DFT-HSE06 run on CuAg2Al [I4/mmm, #139] (remark: doubtful: it relaxed to a cell whose proportions differ from the given one's by over 8%) finished: bulk modulus B = 106 GPa